DFT results

Q: What does r2SCAN+rVV10 give for the (112) surface of Th3Tl5 (Cmcm)?
A: The electron work function is 3.94 eV.